Calculated properties

trisilylamine adsorbed on bare Ir(111), coverage 0.98 per nm², reacted: split into Si3NH3 (on Ir) and 6 × H (on Ir), 6 Si-H bonds opened; rev-vdW-DF2; shortest adsorbate–surface Si–Ir distance: 2.33 Å